Calculated properties

NaAlSnP2 [P3m1] | r2SCAN+rVV10 | density: 3.23 g/cm³ | energy above competing phases: 36 meV/atom | cohesive energy: 3.58 eV/atom
Ge3Se4 [C2/m] | r2SCAN meta-GGA | density: 5.50 g/cm³ | energy above competing phases: 133 meV/atom | cohesive energy: 3.25 eV/atom | states at Fermi level: 0.33 per eV per atom
ZrTiO4 [C2/c] | r2SCAN meta-GGA | density: 5.29 g/cm³ | energy above competing phases: -3 meV/atom | cohesive energy: 7.16 eV/atom [observed: ZrTiO4 (orthorhombic, Pbcn): density 5.15 g/cm³ (theoretical density from unit cell)]
Sc3Al2N2 [I4/mmm] | r2SCAN meta-GGA | density: 3.60 g/cm³ | energy above competing phases: 107 meV/atom | cohesive energy: 5.49 eV/atom | states at Fermi level: 0.20 per eV per atom
Ga4Al12SiAs15 [I-43m] | r2SCAN meta-GGA | density: 3.99 g/cm³ | energy above competing phases: 32 meV/atom | cohesive energy: 3.72 eV/atom | states at Fermi level: 0.18 per eV per atom
NiAs-type TiTe, without spin polarization | r2SCAN+rVV10 | density: 6.92 g/cm³ | cohesive energy: 4.43 eV/atom | states at Fermi level: 0.765 per eV per atom
TlCa7YCu7F32 [P2] | r2SCAN+U | density: 4.12 g/cm³ | energy above competing phases: 46 meV/atom
beta-ThCl4 | r2SCAN meta-GGA | density: 4.48 g/cm³ | energy above competing phases: 10 meV/atom | cohesive energy: 4.71 eV/atom [observed: density 4.59 g/cm³ (tetragonal, 298 K), cohesive energy 4.75 eV per atom (heats of formation)]
AcRh [Pnma] | r2SCAN meta-GGA | density: 10.54 g/cm³ | energy above competing phases: 73 meV/atom | cohesive energy: 5.15 eV/atom | states at Fermi level: 0.34 per eV per atom
SrLaFeMoO6 [P2_1/c] | r2SCAN meta-GGA | density: 6.33 g/cm³ | cohesive energy: 6.01 eV/atom | states at Fermi level: 0.265 per eV per atom
Nb2O3 [P4/mmm] | r2SCAN meta-GGA | density: 5.55 g/cm³ | energy above competing phases: 124 meV/atom | cohesive energy: 6.74 eV/atom | states at Fermi level: 0.17 per eV per atom
Ta4BeB7 [P6_3/mmc] | r2SCAN meta-GGA | density: 12.07 g/cm³ | energy above competing phases: 31 meV/atom | cohesive energy: 7.29 eV/atom | states at Fermi level: 0.23 per eV per atom
orthorhombic WF6 | r2SCAN+rVV10 | density: 5.24 g/cm³ | energy above competing phases: -532 meV/atom | cohesive energy: 4.84 eV/atom [observed: density 4.56 g/cm³ (orthorhombic)]
WRe2Rh3 [Pmma] | r2SCAN meta-GGA | density: 16.84 g/cm³ | energy above competing phases: 27 meV/atom | cohesive energy: 6.76 eV/atom | states at Fermi level: 0.48 per eV per atom
CsSc12Zr8B4S18 [Pmm2] | r2SCAN+rVV10 | density: 4.16 g/cm³ | energy above competing phases: 38 meV/atom | cohesive energy: 6.04 eV/atom | states at Fermi level: 0.40 per eV per atom
CaIrGe3 [Pm-3n] | r2SCAN meta-GGA | density: 8.15 g/cm³ | cohesive energy: 4.70 eV/atom | states at Fermi level: 0.299 per eV per atom
ScHf9N12 [C2/m] | r2SCAN meta-GGA | density: 11.09 g/cm³ | energy above competing phases: 18 meV/atom | cohesive energy: 7.31 eV/atom | states at Fermi level: 0.19 per eV per atom
Ti8Co15Si8 [F-43m] | r2SCAN meta-GGA | density: 6.75 g/cm³ | energy above competing phases: 16 meV/atom | cohesive energy: 5.36 eV/atom | states at Fermi level: 0.29 per eV per atom
Hf26Fe [I23] | r2SCAN meta-GGA | density: 13.22 g/cm³ | energy above competing phases: 85 meV/atom | states at Fermi level: 0.74 per eV per atom
KBa4AuS4 [I4/mmm] | r2SCAN meta-GGA | density: 4.52 g/cm³ | energy above competing phases: 42 meV/atom | cohesive energy: 4.38 eV/atom
Sc4InN5 [R-3m] | r2SCAN+rVV10 | density: 5.24 g/cm³ | energy above competing phases: 45 meV/atom | cohesive energy: 6.14 eV/atom
LiPd2Sn [Fm-3m] | r2SCAN meta-GGA | density: 9.02 g/cm³ | energy above competing phases: -51 meV/atom | cohesive energy: 3.90 eV/atom | states at Fermi level: 0.37 per eV per atom
MgSiAs2 [Pna2_1] | r2SCAN meta-GGA | density: 3.57 g/cm³ | cohesive energy: 3.45 eV/atom
Mg4InGa7Te16 [P-4] | r2SCAN meta-GGA | density: 4.89 g/cm³ | cohesive energy: 2.94 eV/atom
CoCr3N4 [P4/mmm] | r2SCAN meta-GGA | density: 6.49 g/cm³ | cohesive energy: 4.83 eV/atom | states at Fermi level: 0.314 per eV per atom
NaAuIn4 [Cmcm] | r2SCAN meta-GGA | density: 7.67 g/cm³ | energy above competing phases: 8 meV/atom | cohesive energy: 2.62 eV/atom | states at Fermi level: 0.30 per eV per atom
Ru4ZnAl2Sn [P4/mmm] | r2SCAN+rVV10 | density: 9.54 g/cm³ | energy above competing phases: 83 meV/atom | cohesive energy: 5.26 eV/atom | states at Fermi level: 0.90 per eV per atom
NaSiBO4 [I-4] | r2SCAN+rVV10 | density: 2.82 g/cm³ | energy above competing phases: 12 meV/atom | cohesive energy: 6.13 eV/atom
Cs3Pd6Se8 [Amm2] | r2SCAN meta-GGA | density: 5.27 g/cm³ | energy above competing phases: 33 meV/atom | cohesive energy: 3.49 eV/atom | states at Fermi level: 0.44 per eV per atom
HfNbO4 [P2_1/c], without spin polarization | r2SCAN meta-GGA | density: 7.76 g/cm³ | cohesive energy: 7.28 eV/atom
LuV17B36 [P6/mmm] | r2SCAN meta-GGA | density: 5.55 g/cm³ | energy above competing phases: 18 meV/atom | cohesive energy: 6.41 eV/atom | states at Fermi level: 0.37 per eV per atom
Co2GaGe2 [P-3m1] | r2SCAN meta-GGA | density: 8.23 g/cm³ | energy above competing phases: 50 meV/atom | cohesive energy: 4.08 eV/atom | states at Fermi level: 0.30 per eV per atom